{"compound": "α-quartz SiO₂(0001) slab at a geminal hydroxyl coverage of 9.7 OH/nm²", "system": "etch step (*O)Si(OH)3 + H2O(g) → *OH + Si(OH)4(g) (H2O breaking the last Si-O back bond; once the site has reacted with 1 H2O), 1.44 nm² supercell", "method": "r2SCAN+rVV10", "remark": "this method missed its lab check on barriers; a better way to the gas may need less; a higher saddle may lie on the way", "overall barrier (largest rise from any state to a later one, desorption included) [eV]": 1.84}
{"compound": "aminated monoclinic HfO2(001), with 3.8 bridging NH2 and 3.8 bridging OH per nm²", "system": "etch step *Hf + *NH2 + HF(g) + NH3(g) → *Hf-F + NH3(g) + NH3(g) (HF turning NH2 into NH3, with NH3 as the proton's relay), 1.06 nm² cell", "method": "rev-vdW-DF2//r2SCAN+rVV10", "remark": "not checked against measurements; a better way to the gas may need less; a lower path may exist; the surface is metastable, as it has a lower form", "overall barrier (largest rise from any state to a later one, desorption included) [eV]": 1.47}
{"compound": "inward transport of hydrogen atoms at the (100)-oriented rhodium surface", "system": "H at 1.7 at./nm², from its strongest binding site on the surface to its strongest within 2.15 Å below it", "method": "BEEF-vdW on rescaled rev-vdW-DF2 geometries", "overall barrier (without zero-point energy) [eV]": 1.06}
{"compound": "inward diffusion of H at the Ni/Si-terminated NiSi(111) surface", "system": "axes b < a < c, 1.3 H atoms/nm², from its most stable site up to 2.15 Å deep to that 2.15 to 4.3 Å deep", "method": "BEEF-vdW on rescaled rev-vdW-DF2 geometries", "remark": "not checked against measurements", "overall barrier (without zero-point energy) [eV]": 0.40}
{"compound": "O out-diffusion at the Ir(111) surface", "system": "least strongly bound atom of the O adlayer (10.3 nm⁻², 6 per cell), from its lowest-energy site within 2.15 Å below the surface to its lowest-energy adsorption site, other adatoms remaining on the surface", "method": "rev-vdW-DF2", "remark": "not checked against measurements; the saddle leads to a state with a displaced host atom", "overall barrier (without zero-point energy) [eV]": 0.30, "zero-point correction to the barrier [eV]": -0.04, "rate prefactor (300 °C) [s⁻¹]": 9.3e+12}
{"compound": "Mo(110) bearing 0.9 terrace F per nm²", "system": "etch step *MoF3 + *F → MoF4(g) (the Mo is an adatom, and takes F from the terrace), surface unit cell of 1.12 nm²", "method": "r2SCAN+rVV10", "remark": "not checked against measurements; the open-shell product is less sure; the path was followed in a higher electronic state", "overall barrier (largest rise from any state to a later one, desorption included) [eV]": 4.20}
{"compound": "(0001) surface of β-Si₃N₄ covered by 6.0 NH₂ and 6.0 NH per nm²", "system": "reaction N-H* + Zr(NEtMe)4 → N-Zr(NEtMe)3* + HNEtMe (first ligand exchange), surface cell area 1.50 nm²", "method": "r2SCAN+rVV10", "remark": "this method missed its lab check on barriers; includes a rearrangement after desorption", "overall barrier (largest rise from any state to a later one, desorption included) [eV]": 0.76}
{"compound": "chlorine-passivated silicon (001) surface with 2×1 periodicity", "system": "reaction PH3(g) + Cl* → PH2* + HCl(g) (exchange with a surface group; the two bonds swap partners) at a surface Si atom, surface cell area 2.36 nm²", "method": "rev-vdW-DF2//r2SCAN+rVV10", "remark": "not checked against measurements; includes a rearrangement after desorption", "overall barrier (largest rise from any state to a later one, desorption included) [eV]": 0.92}
{"compound": "H out-diffusion at Si-terminated CoSi₂(111)", "system": "least strongly bound atom of the H adlayer (10.1 nm⁻², 5 per cell), from its lowest-energy site within 2.58 Å below the surface to its lowest-energy adsorption site, other adatoms remaining on the surface", "method": "BEEF-vdW on rescaled rev-vdW-DF2 geometries", "remark": "not checked against measurements; the thin clean slab is slightly more stable with its upper planes slid; the saddle leads to a state with another adatom moved", "overall barrier (without zero-point energy) [eV]": 0.52}
{"compound": "H-terminated Si(001)-(2×1) apart from the reaction site, with one subsurface Sb atom directly below the reaction site", "system": "reaction Cl* + H* → HCl(g) (recombinative desorption) at neighbouring atoms of two dimers in one row (Si-Cl and Si-H), surface cell area 2.36 nm²", "method": "RPBE//r2SCAN+rVV10", "remark": "r2SCAN+rVV10 missed its lab check on barriers; its electronic state is in doubt", "overall barrier (largest rise from any state to a later one, desorption included) [eV]": 1.88}
{"compound": "chlorinated α-Al2O3(0001), with 5.1 terminal Cl and 5.1 bridging OH per nm²", "system": "etch step *AlCl + *OH + HCl(g) → *AlCl-Cl + H2O(g) (HCl turning OH into H2O), surface unit cell of 1.37 nm²", "method": "rev-vdW-DF2//r2SCAN+rVV10", "remark": "not checked against measurements; includes a rearrangement after desorption", "overall barrier (largest rise from any state to a later one, desorption included) [eV]": 1.30}
{"compound": "inward F diffusion step at the Al₃Sc(111) surface terminated by Al and Sc", "system": "fluorine at 1.1 atoms per nm², moving from its lowest energy minimum at depths up to 2.15 Å to its lowest at depths of 2.15 to 4.3 Å", "method": "RPBE on rescaled rev-vdW-DF2 geometries", "remark": "not checked against measurements", "overall barrier (without zero-point energy) [eV]": 0.35}